DFT results

Q: What does DFT-PBE give for Li2CoMn3O8 [No. 166] (under uniaxial strain of +2% in the [11-20] direction)?
A: The mean transverse strain is -0.550 %.

Task: estimate the rSCAN result for Ga4TeSeS2 [No. 6] (remark: doubtful: it includes the strain energy of another functional's geometry).
Answer: formation energy -0.57 eV per atom